Calculated properties

amorphous-phase Si4O5N2, reaction Si-O + H2O → Si-OH + H-O of one molecule with one Si-O bond, local geometry of one 1.67 Å bond selected for low product-state energy: target Si linked to 3 O and 1 N, outgoing O to 2 Si with a bridging angle of 91° by transition-state theory on r2SCAN+rVV10 (remark: not checked against measurements; a learned potential made the glass; the highest of 3 saddles; rough, as the saddle's unstable mode wasn't resolved; no tunnelling or back reaction) => log10 prefactor (s⁻¹, incl. ZPE term, 900 °C) 11.5